Calculations on Pt2Ni3CuAl6 (Amm2, orthorhombic) with GGA-PBEsol yield a volume of 13 Å³/atom.